Crystal & Space group & Functional & Calculated minimum vertical gap between the valence and conduction bands [eV] \\
\hline
VIrP & Pnma & HSE06 & 0.82 \\